DFT results

trigonal NbMoSiC3 in P3m1 was studied in HSE06, where its calculated band gap equals 0.00 eV.

Within optB88-vdW+SOC, rhombohedral FeCl2F6 in R-3 is found to have a calculated band gap of 0.00 eV.

Within HSE06, TlRbLi2Te2 in P4mm (on the lattice of CsRbLi2Te2) is found to have a calculated band gap of 2.04 eV.

Within HSE06, rhombohedral Mg2RuFeO6 in R3 (R3 ordered phase, 23% dissimilar pairs) (remark: doubtful: the run may have ended in a false, metastable or unconverged electronic or spin state) is found to have a calculated band gap of 0.00 eV.